Simulation summary

DFT (PBEsol) gives a substitutional copper impurity at the germanium site in ordered TiGe0.5Si1.5 [C2, #5] (1 out of 6) a lattice parameter along the a axis of 4.809 angstrom, a lattice parameter b of 8.248 angstrom, a c of 4.919 angstrom, a ⟨dNN⟩ (dopant site, 10-fold coordination) of 2.630 angstrom and a lattice volume change on a per-atom basis of -0.163 %.
DFT (PBEsol) predicts that a substitutional gallium impurity at the silicon site in zinc-blende Si0.5Ge0.5 (Ga doping level: 12.5%) has a lattice parameter along the a axis of 5.574 angstrom, a ⟨dNN⟩ (dopant site, 4-fold coordination) of 2.423 angstrom and a lattice volume change on a per-atom basis of 0.896 %.
r2SCAN meta-GGA predicts that a substitutional germanium impurity at the gallium site (site 5 of 5) in AlGa5N6 [P3m1, #156] (1 out of 20) has a lattice parameter along the a axis of 3.176 angstrom, a c of 15.52 angstrom, a ⟨dNN⟩ (dopant site, 4-fold coordination) of 1.909 angstrom and a lattice volume change on a per-atom basis of 0.758 %.
DFT (PBEsol) predicts that Al2CuTi [P4/mmm, #123] has a lattice parameter along the a axis of 2.852 angstrom, a c of 7.054 angstrom, a density ρ of 4.786 g/cc, an average nearest-neighbor distance of 2.625 angstrom and a closest atom–atom distance of 2.567 angstrom.